Computed values

CCSD(T)//ωB97X-D3(BJ) run on the gas-phase dissociative ionization e⁻ + Re(OH)2 → Re(OH)⁺ + OH + 2 e⁻ (remark: not checked against measurements; includes a large, rough spin-orbit shift; a ground state's spin is unsure) finished: thermodynamic threshold energy at 0 K = 12.28 eV
B2GP-PLYP-D3(BJ)//ωB97X-D3(BJ) run on gas-phase dissociative ionization e⁻ + SiMe2(CF3) → SiMe2 + CF3⁺ + 2 e⁻ (remark: not checked against measurements) finished: thermodynamic threshold energy at 0 K = 11.77 eV
r2SCAN meta-GGA run on Si-doped wurtzite Al₀.₇₅Sc₀.₂₅N with Si on 6.25% of cation sites and charge-compensating vacancies on 2.08% of cation sites, (0001) film, biaxial strain ε = 0%, one Al₃₂Sc₁₂Si₃N₄₈ quasirandom cell, no domain walls (remark: the same calculation in r2SCAN+rVV10 missed its lab check) finished: d33,f along the film normal = 8.80 pm/V
one-shot HSE06 on r²SCAN+rVV10 orbitals and geometries run on freestanding (100)-oriented nonpolar Pbcn Hf₀.₅Zr₀.₅O₂ thin film with a thickness of 4 cation layers, pristine surface, alternating planes of hafnium and zirconium, indexed using lattice parameters 4.9, 5.7 and 5.2 Å (remark: not checked against measurements; the k-mesh can miss a band edge) finished: electron affinity measured from the bulk EC to the mean of the two surface vacuum levels = 2.32 eV